{"formula": "tetragonal tungsten phosphide(110) surface", "sg": "I4_1md", "xc": "r2SCAN", "electron work function [eV]": 4.68}
{"formula": "tetragonal In2ZnCo(111) surface", "sg": "P4_2/mnm", "case": "no spin", "xc": "r2SCAN", "surface energy [J/m²]": 1.07}
{"formula": "monoclinic SnAl4Rb2Te8", "sg": "C2", "xc": "r2SCAN", "mean atomic volume [Å^3/atom]": 34.5}
{"formula": "orthorhombic Ta2MgS4(100) surface", "sg": "Pnnm", "xc": "r2SCAN", "remark": "may be polar", "surface energy [J/m²]": 1.00}
{"formula": "tetragonal AlZn6Cu6(001) surface", "sg": "I4/mmm", "xc": "r2SCAN", "electron work function [eV]": 3.88}
{"formula": "trigonal Hf6ON2(0001) surface", "sg": "P-31m", "xc": "r2SCAN", "electron work function [eV]": 4.44}
{"formula": "cubic tungsten carbide(100) surface", "sg": "Fm-3m", "measured": "WC (P-6m2): mean surface energy 2.8 J/m²", "xc": "PBEsol", "surface energy [J/m²]": 1.12}
{"formula": "rhombohedral SnP2Se3S3", "sg": "R3", "xc": "r2SCAN+rVV10", "magnetization M [μB per atom]": 0.00}
{"formula": "Tl2HgS2", "sg": "P-1", "xc": "r2SCAN", "bulk modulus K [GPa]": 17}
{"formula": "triclinic In4B9Se9", "sg": "P-1", "xc": "r2SCAN", "modulus of rigidity (G) [GPa]": 6, "E [GPa]": 15}
{"formula": "ThNi2Si2", "sg": "I4/mmm", "xc": "r2SCAN", "enthalpy of formation [eV/atom]": -0.86}
{"formula": "Pb3CdS4", "sg": "Pm-3m", "xc": "r2SCAN+rVV10", "mean atomic volume [Å^3/atom]": 24.8}
{"formula": "zinc-blende aluminum phosphide", "xc": "DD-RSH-CAM", "calculated bandgap difference (lowest direct − fundamental, DD-RSH-CAM) [eV]": 1.87}
{"formula": "cubic ordered Hf0.75Ti0.25Pt", "sg": "Im-3m", "xc": "r2SCAN", "remark": "the magnetic order is undecided", "magnetization M [μB per atom]": 0.00}
{"formula": "orthorhombic strontium cyanamide", "sg": "Pnma", "xc": "DD-r2SCANH with spin-orbit coupling", "calculated electronic band gap [eV]": 6.05}
{"formula": "tetragonal ordered PtHg0.25Zn0.75", "sg": "P4/mmm", "xc": "r2SCAN", "enthalpy of formation [eV/atom]": -0.48}
{"formula": "hexagonal MoNb2K2Si6N12", "sg": "P-62m", "xc": "r2SCAN", "bulk modulus K [GPa]": 152}
{"formula": "orthorhombic GaMgSbSe", "sg": "Pmn2_1", "xc": "r2SCAN+rVV10", "enthalpy of formation [eV/atom]": -0.73}
{"formula": "hexagonal ReTi2C3", "sg": "P6_3/mmc", "xc": "r2SCAN", "mass density [g/cc]": 8.81, "ΔE vs. competing phases [meV atom⁻¹]": 97, "cohesive energy (E_coh) [eV/atom]": 7.20, "total DOS at the Fermi energy [per eV per atom]": 0.36}
{"formula": "tetragonal BeMgS2", "sg": "P4_12_12", "xc": "r2SCAN", "mass density [g/cc]": 2.15, "ΔE vs. competing phases [meV atom⁻¹]": 90, "cohesive energy (E_coh) [eV/atom]": 4.21}
{"formula": "monoclinic Hf3ScCsO8", "sg": "Cm", "xc": "r2SCAN0", "mean atomic volume [Å^3/atom]": 14.3}
{"formula": "hexagonal NbYB4", "sg": "P6/mmm", "xc": "r2SCAN", "modulus of rigidity (G) [GPa]": 203, "E [GPa]": 467}
{"formula": "low-temperature Ir2LaSi2(103) surface", "xc": "r2SCAN", "surface energy [J/m²]": 1.56}
{"formula": "cubic IrAlSr2O6", "sg": "Fm-3m", "xc": "r2SCAN", "mean atomic volume [Å^3/atom]": 11.4}